Simulation summary

Crystal; Space group; Method; Calculated band-gap energy [eV]
InGa3Al2P6; Cm; HISS+SOC; 2.40